Ba1 Pd1 Sr3 [I4mm, no. 107], (100) surface, thickness t = 9.1 Å by DFT-PBEsol -> work function 2.6 eV
Ga2 Ni2 Sr1 [I4/mmm, no. 139], (101) surface, thickness t = 11.5 Å by hybrid DFT (HSE06) -> work function 4.1 eV
CoIn [P6/mmm], (10-11) surface, 10.4 Å film by r2SCAN+rVV10 -> work function 4.1 eV
K2Ni3Se4 [Fddd], (010) surface, 10.4 Å film by DFT (r2SCAN) -> work function 4.1 eV